Task: estimate the HSE06 result for interstitial H near the interface of amorphous Al2O3 on amorphous InGaZnO4 (2.2 Å into the amorphous InGaZnO4 from interface 2, bonded to 1 O at charge +1, bonded to 1 In at charge -1) (remark: one site in one model; shallow levels aren't counted).
Answer: stable charge across the gap of amorphous InGaZnO4 1 e

Task: estimate the r²SCAN result for defect complex of an oxygen vacancy and an added fluorine atom near the a-SiO2/a-InGaZnO4 heterointerface (0.3 Å into the a-SiO2 from interface 1) (remark: one site in one model; shallow levels aren't counted).
Answer: stable charge across the gap of amorphous InGaZnO4 1 e

Task: estimate the HISS result for an O vacancy with added F near the interface of amorphous HfO2 on amorphous InGaZnO4 (1.1 Å into the amorphous HfO2 from interface 1) (remark: one site in one model; shallow levels aren't counted; includes a wider rearrangement of the stack).
Answer: stable charge across the gap of amorphous InGaZnO4 1 e